At the HSE06 hybrid DFT level, InAl<sub>2</sub>AsBi<sub>2</sub> (P3m1) shows a lowest zone-centre optic mode frequency (negative when imaginary) of 28.43 cm⁻¹.
According to PBEsol+D3(BJ), CdHg<sub>3</sub>STe<sub>3</sub> (Amm2) (remark: doubtful: it includes the strain energy of another functional's geometry) has an E<sub>form</sub> of -0.12 eV/atom.
At the r2SCAN meta-GGA level, YSc<sub>2</sub>AlN<sub>4</sub> (R3m) shows a V/N of 11.4 Å3/atom.
At the OFR2 level, NbV<sub>2</sub>CN<sub>2</sub> (Amm2) shows a mean density of states in a window of roughly ±0.2 eV centred on E<sub>F</sub> of 0.593 states/eV per atom.